Simulation summary

formula & space group & case & functional & remark & activation energy of diffusion at a fixed vacancy concentration [eV] \\
\hline
Al$_{3}$Sc & Pm$\bar{3}$m, No. 221 & vacancy-mediated Ru diffusion, occupying the Al lattice site, associated with a missing Al atom & PBEsol on r2SCAN geometries & the same calculation in r2SCAN missed its lab check & 2.03 \\
NiSi & Pnma, No. 62 & vacancy-mediated Y diffusion, Ni-substitutional, in a pair with V_Ni, axes chosen so that c > a > b & r²SCAN & this method missed its lab check & 0.53 \\
RuAl & Pm$\bar{3}$m, No. 221 & vacancy-mediated Zn diffusion, occupying the Ru lattice site, associated with a missing Ru atom & PBEsol on r2SCAN geometries & the same calculation in r2SCAN missed its lab check; an upper bound & 2.27 \\
WC & P$\bar{6}$m2, No. 187 & vacancy-mediated Cu diffusion, occupying the W lattice site, associated with a missing W atom & r²SCAN & this method missed its lab check & 2.60 \\
WSi$_{2}$ & I4/mmm, No. 139 & vacancy-mediated La diffusion, occupying the Si lattice site, associated with a missing Si atom & optB86b-vdW on r2SCAN geometries & the same calculation in r2SCAN missed its lab check; may not be converged with the cell's size; an upper bound & -0.45 \\
ZrN & Fm$\bar{3}$m, No. 225 & vacancy-mediated Co diffusion, occupying the Zr lattice site, associated with a missing Zr atom & PBEsol on r2SCAN geometries & the same calculation in r2SCAN missed its lab check & 2.53 \\
TiAl$_{3}$ & I4/mmm, No. 139 & vacancy-mediated Cu diffusion, occupying the Al lattice site, associated with a missing Al atom & r²SCAN & this method missed its lab check & 1.15 \\
NiAl & Pm$\bar{3}$m, No. 221 & vacancy-mediated Co diffusion, occupying the Al lattice site, associated with a missing Al atom & PBEsol on r2SCAN geometries & the same calculation in r2SCAN missed its lab check; an upper bound & 1.89 \\
TaC & Fm-3m & Au migration by the vacancy mechanism, on C's site, paired with a vacancy of C & PBEsol on r2SCAN geometries & the same calculation in r2SCAN missed its lab check & 3.40 \\